HSE03 run on In3Al2P3As2 in Cm finished: computed max. energy gap near E_F = 1.363 eV, computed gap between the highest occupied and lowest unoccupied levels = 1.363 eV
PBEsol run on copper indium oxide (CuInO2) in P3m1, trigonal, (11-20) slab, 5.1 Å film finished: average nearest-neighbour interatomic distance = 1.985 angstrom, separation of the film's two opposite outermost atomic planes = 3.621 angstrom, shortest interatomic contact = 1.879 angstrom
rigid-ion Morse (force field) run on ordered Mg0.75Zn0.25O in Amm2, orthorhombic finished: ZnO–MgO mixing energy (P42/mnm endmembers as reference) = 0.012 meV atom⁻¹
r²SCAN run on SnPbGe2Se4 in P4/mmm (remark: doubtful: the cell and its end members may not have kept one structure) finished: SnPb3Se4–SnGe3Se4 mixing energy (Pm-3m endmembers as reference) = 40.92 meV atom⁻¹
rev-vdW-DF2 run on ScTaB2 in Pmn21 (remark: doubtful: it includes the strain energy of another functional's geometry) finished: heat of formation = -0.67 eV/atom
PBE run on WSeTe in P-3m1, trigonal, two-dimensional (2D) nanosheet, 3 layers (remark: doubtful) finished: ionization energy = 4.07 eV
PBE run on WSiC2 in P63mc, hexagonal, Bi_Si, 25% Bi finished: a = 3.168 angstrom, lattice constant c = 11.98 angstrom, average distance from the dopant site to its 4 nearest neighbors = 2.523 angstrom, ΔV/V (per-atom volumes) = 10.38 %
PBEsol run on ordered Sn0.125Ge0.875 in P3m1, trigonal, Sb_Sn, 1 in 4 finished: a = 4.101 angstrom, lattice constant c = 13.43 angstrom, average distance from the dopant site to its 4 nearest neighbors = 2.644 angstrom, ΔV/V (per-atom volumes) = 0.389 %
RPBE run on gallium(III) telluride (Ga2Te3) in R-3m, rhombohedral, (11-20) slab, 4.1 Å film finished: ionization energy = 4.97 eV
HSE06@PBE run on Mg2Cd2ZnHgO6 in Cm, monoclinic finished: computed bandgap = 1.47 eV
PBEsol run on Co-Cu-Sn compound CoCuSn2 in P-3m1, trigonal (remark: without LO-TO splitting) finished: top zone-centre optical mode = 249 cm-1
LDA run on (11-20) ordered Ga0.4Al0.6Sb surface in Cm, monoclinic, 8.7 Å film (remark: doubtful: it includes the strain energy of another functional's geometry) finished: surface energy γ = 0.68 J/m²